Compound; Space group; System; Method; Remark; Result; measured
LiHfNO; P-6m2; -; DFT (PBEsol); doubtful: two programs disagree under PBEsol; "lattice thermal conductivity (κxx + κyy + κzz)/3 at 300 K 36.59 W/(m K); lattice contribution to the thermal conductivity normal to the c axis at 300 K 29.92 W/(m K); directionally averaged lattice thermal conductivity at 300 K without isotope scattering 37.01 W/(m K)"; -
tetragonal MgCdTe2; I-42d; -; PET-OMAD-S (machine-learned potential); -; "lattice thermal conductivity (κxx + κyy + κzz)/3 at 300 K 4.562 W/(m K); lattice contribution to the thermal conductivity normal to the c axis at 300 K 4.537 W/(m K); c-axis lattice thermal conductivity at 300 K 4.612 W/(m K); directionally averaged lattice thermal conductivity at 300 K without isotope scattering 4.632 W/(m K)"; -
zincblende zinc sulfide; -; -1% (111) biaxial strain; PET-MAD-S 1.6 (machine-learned potential); -; "lattice thermal conductivity (κxx + κyy + κzz)/3 at 300 K 46.37 W/(m K); lattice contribution to the thermal conductivity normal to the c axis at 300 K 43.87 W/(m K); c-axis lattice thermal conductivity at 300 K 51.36 W/(m K); directionally averaged lattice thermal conductivity at 300 K without isotope scattering 54.32 W/(m K)"; "ZnS (cubic, F-43m): thermal conductivity 27 W/(m K) (single crystal, undoped); unstrained ZnS (F-43m): thermal conductivity 27 W/(m K) (m-ZnS grade); unstrained ZnS (cubic, F-43m): thermal conductivity 26.6 W/(m K) (single crystal, 298 K)"
hexagonal In2GaAlO6; P-6m2; pressure: 10 GPa; DFT (PBEsol); doubtful: two programs disagree under PBEsol; "lattice thermal conductivity (κxx + κyy + κzz)/3 at 300 K 29.75 W/(m K); lattice contribution to the thermal conductivity normal to the c axis at 300 K 31.00 W/(m K); directionally averaged lattice thermal conductivity at 300 K without isotope scattering 29.85 W/(m K)"; -